DFT results

- amorphous SiO2 surface with 1.4 free OH/nm², etch step (*O)2Si(OH)2 + H2O(g) → (*O)Si(OH)3 + *OH (H2O breaking the Si-O back bond, with a neighbouring group of the surface as the proton's relay; once the site has reacted with 1 H2O), surface Si with pre-reaction bonds to O of 1.61, 1.62, 1.63 and 1.63 Å, of which the 1.63 Å one breaks, lateral cell area 1.45 nm²: r2SCAN+rVV10 (remark: one patch of a glass that a learned potential made; one site of one small amorphous model; the surface is metastable, as it has a lower form; charges from the smooth valence density) sum of the Bader charges of the atoms from the gas phase (products adsorbed) -0.13 e
- bare amorphous Al2O3, etch step CH3F(g) → CH3 (on 1 O) + F (on 1 Al), with the surface's O-Al and O-Al formed, and O-Al parted (CH3F breaking its C-F bond), 1.11 nm² cell: r2SCAN+rVV10 (remark: one patch of a glass that a learned potential made; charges from the smooth valence density) q_Bader(TS) summed over the atoms from the gas -0.11 e, sum of the Bader charges of the atoms from the gas phase (products adsorbed) -0.25 e